DFT results

Ti2CAs (R-3m, No. 166), (11-20) slab, 9.5 Å thick layer
functional: r²SCAN+SOC
work function: 4.28 eV

L12 MnNi3
functional: PET-OMat-S (machine-learned potential)
longitudinal speed of sound in a polycrystal: 5.917 km/s
transverse speed of sound in a polycrystal: 3.257 km/s
elastic Debye temperature: 482.4 K